According to MACE-MPA-0 (machine-learned potential), the (10-10) surface of YScSb2 (space group P-3m1) (14.5 Å film) has a surface energy γ of 0.72 J/m². At the DFT-LDA level, In2PdIrBa(100) (space group P4/nmm) (9.3 Å slab) (remark: doubtful: it includes the strain energy of another functional's geometry) shows a surface energy γ of 1.06 J/m². According to HSE, Al2FeMn(110) (space group Cmcm) (4.1 Å slab) (remark: doubtful: it includes the strain energy of another functional's geometry) has a surface energy γ of 1.07 J/m². According to HSE, CoTi6S2(10-10) (space group P-62m) (5.8 Å slab) (remark: doubtful: it includes the strain energy of another functional's geometry) has a surface energy γ of 1.71 J/m².